Calculated properties

When calcium thioaluminate (Pnma) (at 600 K) is calculated with r²SCAN, the median free path (heat carriers) is 15 nm, the median speed (heat carriers) is 3.2 km/s and the median lifetime (heat carriers) is 4.5 ps.

When MnAlSi (I4mm) (at 600 K) is calculated with r²SCAN, the median free path (heat carriers) is 12 nm, the median speed (heat carriers) is 4.5 km/s and the median lifetime (heat carriers) is 2.9 ps.

When AuP (Imma) (at 600 K) is calculated with r²SCAN, the median free path (heat carriers) is 23 nm, the median speed (heat carriers) is 2.1 km/s and the median lifetime (heat carriers) is 14 ps.

We ran r²SCAN on Ca2AlTaO6 (P21/c) (at 600 K) and found that its median free path (heat carriers) is 15 nm, its median speed (heat carriers) is 3.6 km/s and its median lifetime (heat carriers) is 3.8 ps.